We ran r²SCAN+SOC on NdHI2 (space group P63/mmc) (+1.5% shear strain between [11-20] and [0001]) (remark: doubtful: the cells may be in different spin or electronic states, so their differences needn't come from the stated change) and found that its largest spin moment on one atom is 2.695 μB and its largest orbital moment on one atom, in size is 0.617 μB.